a-InGaZnO4 (low density, 5.24 g/cc), O atom (neighbours Ga at 1.82 Å (which has 4 O), In at 2.10 Å (4 O), In at 2.12 Å (5 O); 3.36 Å from the defect) at an O vacancy holding one H (charge 0; as H on metal; the missing O was bonded to 1 In and 2 Zn; nearest metals Zn at 1.8 Å, In at 1.9 Å, Zn at 2.1 Å, Zn at 2.5 Å and Zn at 3.2 Å) by r²SCAN (remark: a learned potential made the glass; this form is never the stable one in HSE06) => net s spin on the atom (in its PAW sphere) 0.006 electrons, net p spin on the atom (in its PAW sphere) 0.056 electrons